DFT results

1. regular Si-Ge bond near the interface of SiO2 on Ge(001), 0.2 Å into the amorphous SiO2 from interface 2, total charge 0, reaction: Si-Ge + HF → Si-F + H-Ge: HISS (remark: one path at one site in one model; an end point may not be fully relaxed; more than one step, with one saddle converged; not checked against measurements) energy of the transition state relative to the neutral site alone and HF in the gas 1.52 eV